Calculated properties

Task: estimate the transition-state theory on rev-vdW-DF2//r2SCAN+rVV10 result for the reaction Ga-O-H* + TiCl4 → Ga-O-TiCl3* + HCl (next cycle's ligand exchange; following O-H* + GaMe3 → O-GaMe2* + CH4 and then O-GaMe2* + H2O → O-GaMe(OH)* + CH4 and then O-GaMe(OH)* + H2O → O-Ga(OH)2* + CH4; the grafted Ga is bonded to one O and one OH of the surface) on α-cristobalite SiO2(101) surface with 4.9 single silanol groups/nm² (1.63 nm² supercell) (remark: r2SCAN+rVV10 missed its lab check on barriers; the starting surface has a lower form).
Answer: log10 of the rate of crossing the barrier in s⁻¹ (from the gas at 1 Torr, per free site, 300 °C) 4.0, log10 of the rate of crossing the barrier in s⁻¹ (from the gas at 1 Torr, per free site, 400 °C) 3.5, log10 of the rate constant of crossing the barrier in s⁻¹ (from the adsorbed state, 100 °C) 6.6, log10 of the rate constant of crossing the barrier in s⁻¹ (from the adsorbed state, 200 °C) 8.1, log10 of the rate constant of crossing the barrier in s⁻¹ (from the adsorbed state, 300 °C) 9.0 and log10 of the rate constant of crossing the barrier in s⁻¹ (from the adsorbed state, 400 °C) 9.7

Task: estimate the r²SCAN result for GaAs (space group F-43m) doped with 6.9×10²⁰ cm⁻³ B occupying 3.12% of the Ga sublattice (periodic charge-neutral doping, pristine r2SCAN lattice constants).
Answer: mean linear lattice strain if the cell were freed -0.481 % and linear lattice strain per dopant density -7.00 Å³

Q: What does r²SCAN give for the substitutional Zn-Cl pair (both on Cu sites) in copper [Fm-3m] (periodic simulation cell of 108 sites)?
A: The Zn-Cl distance (in the most stable configuration found) is 5.13 Å.

Task: estimate the PW6B95-D3(BJ)//ωB97X-D3(BJ) result for the reactant complex of the gas-phase oxidative addition Ru(CH3)Cp(CO) + CH3CH2I → Ru(C2H5)(CH3)CpI(CO) (multiplicity = 1) (remark: not checked against measurements).
Answer: enthalpy at 298 K relative to the separated reactants -88.7 kJ/mol

Q: What does LAK on r2SCAN geometries give for an O atom (of a hydroxyl; neighbours Ga at 1.88 Å (which has 5 O), Ga at 1.88 Å (4 O); H at 0.971 Å; 0.97 Å from the defect) at interstitial H (charge +1; as a hydroxyl; nearest metals Ga at 2.4 Å, Ga at 2.5 Å, Ga at 2.7 Å, Ga at 2.7 Å and In at 3.5 Å) in In-Ga-O in the amorphous phase (In:Ga at. ratio 1:5) (remark: such values missed their lab check; a learned potential made the glass; includes a lasting rearrangement of the glass)?
A: The quadrupole coupling C_Q of ¹⁷O is 7.00 MHz and the field-gradient asymmetry η is 0.83.

Q: What does r²SCAN give for Ca on Ta's site in Ta2AlC [P63/mmc]?
A: The magnetic moment of Ca is 0 μB, the relaxation volume is 9.0 Å³, the shortest Ca-C distance is 2.36 Å and the shortest Ca-Al distance is 2.84 Å.

Task: estimate the PBEsol ΔSCF on r2SCAN+rVV10 geometries result for a surface Ir atom (bonded to 9 Ir, and to N of the adsorbate; 1.1 Å below the adsorbate-free surface's top heavy atom) beside reacted SiH3(NEt2) (split into C4H11NSi (on Ir and O), OH (with O from the slab, with no bond to the surface) and H (on Ir)) on Ir(111) slab with a p(2×2) array of O adatoms in threefold fcc positions (¼ monolayer) (θ = 0.98 nm⁻²) (remark: its lab check passed, but had no case like this; other products may be lower).
Answer: core-level Ir 4f7/2 binding energy (from the Fermi level, calibrated to one measured line) 60.70 eV and core-level Ir 4f7/2 binding-energy shift (relative to the substrate's own line) -0.11 eV

Q: What does HSE06 at r2SCAN's lattice give for substitutional P on the Ga site in gallium monoarsenide (charge +2, Td symmetry, local vibrational mode: the only one, 3-fold degenerate)?
A: The harmonic wavenumber (64-site cell, one k-point) is 345 cm-1.

Q: What does B3LYP-D4/C-PCM give for the third saddle point along the reaction coordinate for Si–Ge cleavage by OH⁻ in water (SiGe modeled as a SiH2(GeH3)-GeH3 cluster) (4 further explicit waters, etchant at 1 mol/L, associative path; at this point: H transfer)?
A: The Si-Ge distance (bond to the leaving group) is 4.153 Å and the magnitude of the imaginary frequency is 1316 cm-1.

Task: estimate the PBEsol result for randomly placed P atoms on Al sites in CuAl2 [I4/mcm] (2.9 per 100 lattice sites, or 4% of the Al sites).
Answer: shortest distance from P to the nearest P 3.29 Å, shortest distance from P to the nearest Cu 2.43 Å, shortest distance from P to the nearest Al 2.49 Å, shortest distance from Cu to the nearest Cu 2.38 Å, shortest distance from Cu to the nearest Al 2.47 Å and shortest distance from Al to the nearest Al 2.66 Å

Q: What does rev-vdW-DF2 give for dissociation of adsorbed AlClF2 into AlF2* and Cl* on Al-terminated Ni2Al3(10-11) (remark: this method missed its lab check)?
A: The activation barrier from the adsorbed reactant is 0.43 eV and the energy of the transition state relative to the gas-phase reactant is -2.14 eV.

Q: What does r2SCAN with HSE06 band edges give for Fe on Li's site in ferroelectric LiNbO3 [R3c] (remark: less sure for a partly filled d or f shell; a charge may not be stable; the host's gap is unsure; this method missed its lab check)?
A: The transition level above valence band (+1/0) is 4.28 eV, the transition level below conduction band (+1/0) is 0.75 eV, the transition level above valence band (0/-1) is 4.48 eV and the transition level below conduction band (0/-1) is 0.55 eV.

Q: What does PBEsol on HSE06 geometries give for an interstitial H atom paired with substitutional Al on the Mg site in magnesium monoxide (charge +1, spin 1/2, about Cs symmetry, nucleus: Mg with 1 H at 1.84 Å and 6 O at 2.03 to 2.43 Å, 1.84 Å from the atom with the most spin) (remark: this charge is never the stable one; the isotropic part lacks core polarization)?
A: The isotropic ²⁵Mg hyperfine coupling a is -3.15 MHz and the axial ²⁵Mg hyperfine coupling b (A∥ = a + 2b) is -0.90 MHz.

Q: What does r²SCAN give for in-plane diffusion of the O interstitial within the (131) twin boundary in C54 TiSi2 (in the a<b<c setting) (remark: not checked against measurements)?
A: The segregation energy from the same defect in bulk TiSi2 (negative if bound) is -1.13 eV.

Q: What does optB88-vdW//rev-vdW-DF2 give for the reaction TiCpCl3* → TiCl3* + (Cp)* on Al-terminated γ-TiAl(110) precovered with 6.6 H per nm² (1.37 nm² cell) (remark: the same calculation in rev-vdW-DF2 missed its lab check on clean surfaces' barriers; counts from the reactant's rearranged layer; the top may be too high, as its layer is in a higher form than the reactant's; DFT didn't follow the whole path)?
A: The energy of the transition state relative to the gas-phase reactant is -0.86 eV.

Task: estimate the HSE06 on r2SCAN geometries result for a hydroxyl's O at interstitial H (charge +1) in amorphous In-Ga-Zn oxide (In:Ga:Zn = 2:1:2) (remark: such values missed their lab check; a learned potential made the glass; some sites aren't minima in HSE06; some sites include a lasting rearrangement of the glass).
Answer: size of the quadrupole coupling C_Q of ¹⁷O (mean over 28 sites) 5.20 MHz, size of the quadrupole coupling C_Q of ¹⁷O (lowest of 28 sites) 3.02 MHz, size of the quadrupole coupling C_Q of ¹⁷O (highest of 28 sites) 7.07 MHz, scatter (1σ) of the size of the quadrupole coupling C_Q of ¹⁷O (over 28 sites) 1.05 MHz, size of the quadrupole coupling C_Q of ¹⁷O (mean over the 4 sites where it's bonded to 2 In) 6.06 MHz and size of the quadrupole coupling C_Q of ¹⁷O (mean over the 3 sites where it's bonded to 2 In and 1 Ga) 3.85 MHz

Task: estimate the rev-vdW-DF2 result for a 3-atom Zn cluster on a free monolayer of MoS2, with one top S in 16 missing (lowest form found, unreacted with the surface) (remark: the same calculation in r2SCAN+rVV10 missed its lab check; each separated part has a vacancy of its own).
Answer: binding energy per atom against isolated adatoms (positive if bound) 0.10 eV and energy to detach one atom as an isolated adatom 0.03 eV

Q: What does r²SCAN give for N_O near the a-HfO2/a-InGa3Zn2O8 interface (5.5 Å into the amorphous HfO2 from interface 1, at a site bonded to 4 Hf, Fermi level at the VBM of amorphous InGa3Zn2O8, against N2 molecules and O2 molecules) (remark: one site in one model; includes a wider rearrangement of the stack; not converged with the cell's size; not checked against measurements)?
A: The formation energy (charge +5) is -2.42 eV and the formation energy (charge +4) is -1.23 eV.

Task: estimate the binary-encounter-Bethe (BEB) theory on G0W0 levels//ωB97X-D3(BJ) result for gaseous Sc(NH2) (name: amidoscandium) (remark: not checked against measurements).
Answer: total electron-impact ionization cross section at 50 eV 8.47 Å², total electron-impact ionization cross section at 70 eV 8.42 Å², total electron-impact ionization cross section at 100 eV 7.88 Å², total electron-impact ionization cross section at 200 eV 6.01 Å², total electron-impact ionization cross section at 500 eV 3.46 Å² and total electron-impact ionization cross section at 1000 eV 2.08 Å²

Q: What does r2SCAN+rVV10 give for TiO2:Al (rutile, 2 Al_Ti + 1 V_O in 8 f.u.) (lowest arrangement found, (101) film strained 50% of the way to the lattice of IrO2, space group P1) (remark: not checked against measurements; the film keeps a shear from its dopants' order)?
A: The strain imposed on the film's plane through the basal lattice constant (positive if tensile) is -0.66 % and the strain imposed on the film's plane through lattice constant c (positive if tensile) is 3.51 %.

Q: What does HSE06 give for N on O's site near the interface of amorphous SiO2 on amorphous InGaZnO4 (0.8 Å into the amorphous InGaZnO4 from interface 1, at a site bonded to 1 Ga + 1 In + 1 Si, Fermi level at the VBM of amorphous InGaZnO4, against N2 molecules and O2 molecules) (remark: one site in one model; includes a wider rearrangement of the stack; not checked against measurements)?
A: The formation energy (charge +1) is 2.87 eV.

Q: What does transition-state theory with Eckart tunneling on CCSD(T)//ωB97X-D3(BJ) give for the gas-phase oxidative-addition pathway from IrH(CO)3 + CH4 to IrH2(CH3)(CO)3 (remark: the same calculation in ωB97M-V missed its lab check on rates; may be far slower at low pressure; its basis overbinds saddles with such heavy atoms, so the barrier is probably too low)?
A: The log10 of the rate constant in cm³ molecule⁻¹ s⁻¹ (100 °C, high-pressure limit) is -25.8, the log10 of the rate constant in cm³ molecule⁻¹ s⁻¹ (200 °C, high-pressure limit) is -23.1, the log10 of the rate constant in cm³ molecule⁻¹ s⁻¹ (300 °C, high-pressure limit) is -21.3 and the log10 of the rate constant in cm³ molecule⁻¹ s⁻¹ (400 °C, high-pressure limit) is -20.0.

Task: estimate the r2SCAN-D4//ωB97X-D3(BJ) result for the gas-phase dissociative ionization e⁻ + Ir(iPr-amd)(C2H4) → Ir(iPr-amd)⁺ + C2H4 + 2 e⁻ (iPr-amd: N,N'-diisopropylacetamidinato) (remark: not checked against measurements).
Answer: thermochemical threshold energy at 0 K 8.40 eV

Task: estimate the RPBE+D4 result for Al at the coincidence interface of Ru(0001) with two sheets of graphene (one solute atom per 0.82 nm², matched at 13:16 surface cells, rotated by 13.9°, graphene strained by -1% and -1%) (remark: the same calculation in r2SCAN missed its lab check; an idealized interface, with no sites tried inside the graphene; its dispersion energy is unsure; its electronic state is unsure).
Answer: Rice-Wang change in the work of separation per solute atom (negative if embrittling) (solute on the Ru fracture surface) -0.08 eV